Compound & Space group & Case & Method & Remark & Result \\
\hline
rock-salt YAs & Fm-3m & neutral H interstitial, 32-atom cell & WC & - & density of states within about 0.4 eV of the Fermi level 0.139 states/eV per atom \\
orthorhombic CoB & Pnma, orthorhombic & Fe-for-Co substitution, sublattice concentration 1/16 & PBEsol & doubtful & density of states within about 0.4 eV of the Fermi level 0.376 states/eV per atom \\
orthorhombic GaYSc₂N₄ & Pmmm, orthorhombic & Si-for-N substitution (next to 2 Ga, 2 Sc and 2 Y), sublattice concentration 1/16 & r2SCAN & - & net spin moment of the cell 0.920 μB; largest spin moment on one atom 0.096 μB \\
PtCu6 & C2/m & - & PBE & - & shortest distance between two atoms 2.529 Å \\